Formula	Space group	System	Theory	Result
Au$_{2}$Bi$_{5}$Sr$_{4}$	P2/m	gold-197 Mössbauer spectra	r2SCAN+rVV10	quadrupole splitting ΔE$_{Q}$ of Au 4.36 mm/s; zz component of the Au electric-field-gradient tensor in its principal axis system 39.3 ×10²¹ V/m²; EFG asymmetry (Au) 0.54
MoSeTe$_{3}$W	P3m1	-	r2SCAN + SOC	valence-band spin splitting Δ$_{v}$ 490 meV